Computed values

## gaseous Te(NEtMe)2, name: bis(ethylmethylamido)tellurium
r2SCAN-D4//ωB97X-D3(BJ) results
remark: not checked against measurements; the ion is at best metastable
adiabatic ionization energy: 6.70 eV

## regular Si-N bond near the Si4O5N2/Si(001) interface, 0.9 Å into the Si from interface 1, total charge 0, reaction: Si-N + H2O → Si-OH + H-N
HISS results
remark: one path at one site in one model; the bonds that change differ from those named; not checked against measurements
energy of the initial state with respect to the neutral site plus free H2O: -0.25 eV
energy of the transition state with respect to the neutral site plus free H2O: 3.73 eV
final-state energy relative to the isolated neutral site and gas-phase H2O: 1.19 eV

## SiO2 on Si0.75Ge0.25(110) strained to Si, Si atom (bonded to 3 O at 1.62 to 1.64 Å and 1 Si at 2.41 Å; 1.2 Å from the defect's centre; 4.0 Å into the amorphous SiO2 from the interface) at an O vacancy (charge 0; 3.4 Å into the amorphous SiO2 from the interface) in a stack
HSE06 ΔSCF results
remark: atoms' shifts narrowly missed their lab check; one small model of the interface; the frozen core made Si's shifts 12% too large in test molecules; includes this model's interface dipole
Si 2p XPS chemical shift relative to the average binding energy inside defect-free Si0.75Ge0.25: 3.31 eV

## gaseous (SiCl3)2O, name: hexachlorodisiloxane
CCSD(T)//ωB97X-D3(BJ) results
remark: not checked against measurements
negative-ion vertical detachment energy: 2.99 eV